crystal & space group & theory & volume [Å³ per atom] \\
\hline
CaYbBr4 & C2/m & r²SCAN+rVV10 & 31.8 \\